| formula | system | method | remark | BE(Mo 3d5/2) relative to the Fermi edge with single-line experimental calibration [eV] | XPS chemical shift of Mo 3d5/2 from the substrate component [eV] | initial-state contribution to the substrate-referenced molybdenum 3d5/2 binding-energy shift [eV] | final-state (screening) contribution to the Mo 3d5/2 binding energy shift from the substrate line [eV] |
|---|---|---|---|---|---|---|---|
| bare Mo(110) | surface Mo atom (bonded to H and 10 Mo, and to C and Si of the adsorbate; 0.1 Å above the adsorbate-free surface's top heavy atom; one of 2 alike) beside the adsorbed product of the step SiMe3(NMe2) → SiMe3* + NMe2*, coverage 0.89 per nm² | r2SCAN ΔSCF on r2SCAN+rVV10 geometries | its lab check passed, but had no case like this; the product may have lower forms | 227.81 | -0.08 | 0.05 | -0.13 |